Simulation summary

Task: estimate the r2SCAN+rVV10 result for Ir1 Rh1 Sn1 Te1 (space group Pmn21).
Answer: volume 18.7 Å³/atom

Task: estimate the r²SCAN result for the (114) facet of C1 N2 Zn1 (space group I-42d).
Answer: surface energy 0.91 J/m2

Task: estimate the r²SCAN result for B2 Pd9 (space group P-31m).
Answer: bulk modulus 172 GPa

Task: estimate the r²SCAN result for Au1 Hf8 Os7 (space group Pm-3m) (NSP calculation).
Answer: calculated band gap 0.00 eV

Q: What does r²SCAN give for Cs3 S3 Ti1 (space group P-1)?
A: The volume is 35.7 Å³/atom.

Task: estimate the r2SCAN+rVV10 result for the (012) facet of Mo3 N5 (space group Cmcm).
Answer: surface energy 1.15 J/m2

Task: estimate the HSE result for Ir16 Li1 O48 Sr7 (space group P31m).
Answer: calculated band gap 0.68 eV

Task: estimate the r2SCAN+U result for Al2 Na1 Ni2 O12 Sb1 Si2 (space group P-1).
Answer: magnetic moment 0.00 μB/atom

Q: What does r2SCAN, averaged at 300 K, over all directions give for B2 Be1 N4 Si1 (space group Pmn21)?
A: The mean hole mass is 1.00 mₑ.

Q: What does r2SCAN+U give for Al1 Mn2 O8 Sc3 (space group P21/m)?
A: The shear modulus is 61 GPa and the Young's modulus is 158 GPa.

Q: What does r²SCAN give for B8 Hg9 Pr4 Rh12 Ru3 (space group C2/m)?
A: The volume is 16.8 Å³/atom.

Q: What does r2SCAN+rVV10 give for the (310) facet of S1 Se2 Zn3 (space group Cmc21)?
A: The surface energy is 0.55 J/m2.

Task: estimate the HSE result for Cl8 Cs1 K3 Sn2 (space group P1).
Answer: calculated least direct gap 4.44 eV and calculated band gap with spin-orbit coupling 4.34 eV

Task: estimate the r²SCAN result for Cl2 N2 Ti3 (space group R-3m).
Answer: formation energy -1.83 eV/atom

Task: estimate the r²SCAN result for Al1 Pt3 (space group P4/mbm).
Answer: magnetic moment 0.00 μB/atom

Q: What does r²SCAN give for CaCu2HfO4 (space group Pnnm)?
A: The density is 6.01 g/cm³, the energy above competing phases is 70 meV/atom and the cohesive energy is 5.86 eV/atom.

Task: estimate the r2SCAN+rVV10, harmonic result for SnS (space group P213).
Answer: lowest optical phonon at Γ (negative if imaginary) by r2SCAN 53 cm⁻¹, highest phonon at Γ without the LO shift by r2SCAN 254 cm⁻¹, lowest phonon among the waves that double the cell (negative if imaginary) by r2SCAN 27 cm⁻¹, most imaginary phonon (negative, or 0 if there is none) by r2SCAN 0 cm⁻¹, top of the phonon spectrum by r2SCAN 295 cm⁻¹ and mean phonon frequency by r2SCAN 152 cm⁻¹

Q: What does r2SCAN+rVV10 give for F16 Ge3 Mo1 O2 Te3 (space group C2)?
A: The formation energy is -2.27 eV/atom.

Task: estimate the r2SCAN+U result for NiTi7V7O24(PO4) (space group P1).
Answer: formation energy -2.76 eV/atom

Q: What does GGA-PBEsol give for Sr2Sc7Hf2In3C3O2 (space group P4mm)?
A: The magnetic moment is 0.00 μB/atom.

Task: estimate the r2SCAN+rVV10, without spin-orbit coupling, averaged at 300 K, over all directions result for Bi1 La2 O7 Ta1 (space group Cmcm).
Answer: mean hole mass 1.77 mₑ

Q: What does r²SCAN give for La4Sb5 (space group P-43m) (no spin)?
A: The calculated band gap is 0.00 eV.

Task: estimate the r2SCAN+rVV10 result for Na1 Nd12 Te14 (space group Pmm2) (remark: 4f moments left out).
Answer: magnetic moment 0.00 μB/atom

Q: What does GGA-PBEsol give for Al1 Ca4 Ga2 O10 Sc1 (space group P21/c)?
A: The formation energy is -2.84 eV/atom.